Calculated properties

Within GGA-PBE, a sheet of GaCl3 is found to have a conduction band minimum below the vacuum level of 4.17 eV. Within GGA-PBEsol, a two-dimensional crystal of Bi₂InSbS₆ (remark: doubtful) is found to have a conduction band minimum below the vacuum level of 4.87 eV. Within PW91, a two-dimensional crystal of Hf₃Se₅Te is found to have a conduction band minimum below the vacuum level of 4.98 eV. Within PBE+D3, a two-dimensional crystal of ordered AlSe₀.₅S₀.₅ (-1.5% biaxial strain in its plane) (remark: doubtful) is found to have a conduction band minimum below the vacuum level of 4.00 eV. Within GGA-PBE, a sheet of Ga3P3H2 (remark: doubtful) is found to have a conduction band minimum below the vacuum level of 2.11 eV. A two-dimensional crystal of hafnium triselenide was studied in GGA-PBE, where its conduction band minimum below the vacuum level equals 4.93 eV. A two-dimensional crystal of indium monoselenide (+2% uniaxial strain along a shortest lattice vector) was studied in HSE, where its conduction band minimum below the vacuum level equals 3.48 eV. A two-dimensional crystal of ordered W₀.₇₅Mo₀.₂₅S₂ (+2% uniaxial strain in its plane, at right angles to a shortest lattice vector) was studied in GGA-PBEsol, where its conduction band minimum below the vacuum level equals 4.08 eV. A two-dimensional crystal of boron antimonide was studied in HSE06@PBE, where its conduction band minimum below the vacuum level equals 4.04 eV. A sheet of MoSSe was studied in r²SCAN (remark: doubtful), where its conduction band minimum below the vacuum level equals 3.68 eV. Within DFT-LDA, a two-dimensional crystal of tin monoxide is found to have a conduction band minimum below the vacuum level of 2.74 eV. Within revPBE+D3, a two-dimensional crystal of lead bismuth selenide (PbBi₂Se₄) is found to have a conduction band minimum below the vacuum level of 4.89 eV. A two-dimensional crystal of ScSb₃SeTe₅ was studied in GGA-PBEsol (remark: doubtful), where its conduction band minimum below the vacuum level equals 4.53 eV. Within GGA-PBEsol, a two-dimensional crystal of CdGeBr₆ is found to have a conduction band minimum below the vacuum level of 5.36 eV. A two-dimensional crystal of germanium selenide (on the lattice of SnSe) was studied in rSCAN, where its conduction band minimum below the vacuum level equals 3.81 eV. A two-dimensional crystal of WMoSTe₃ was studied in r²SCAN (remark: doubtful), where its conduction band minimum below the vacuum level equals 3.59 eV. A two-dimensional crystal of ordered Mg₀.₅Cd₀.₅Br₂ was studied in DFT-LDA, where its conduction band minimum below the vacuum level equals 3.82 eV. Within GGA-PBE, a two-dimensional crystal of ordered MoS₀.₅Se₁.₅ (+3.2% uniaxial strain along a shortest lattice vector) (remark: doubtful) is found to have a conduction band minimum below the vacuum level of 4.00 eV. Within GGA-PBE, a two-dimensional crystal of gallium selenide is found to have a conduction band minimum below the vacuum level of 4.01 eV. A two-dimensional crystal of GeSSe (on the lattice of SnSSe) was studied in RPBE (remark: doubtful), where its conduction band minimum below the vacuum level equals 6.13 eV. A sheet of Hf2ZrS6 (-1% biaxial strain in its plane) was studied in HSE06@PBE, where its conduction band minimum below the vacuum level equals 4.85 eV. Within r²SCAN, a sheet of H2MnO2 (+2% biaxial strain in its plane) is found to have a conduction band minimum below the vacuum level of 1.27 eV. Within DFT-LDA, a two-dimensional crystal of GeBiSbTe₄ (remark: doubtful) is found to have a conduction band minimum below the vacuum level of 4.33 eV. A two-dimensional crystal of chromium sulfide bromide (+2.4% uniaxial strain in its plane, at right angles to a shortest lattice vector, other dimensions held) was studied in HSE, where its conduction band minimum below the vacuum level equals 5.49 eV.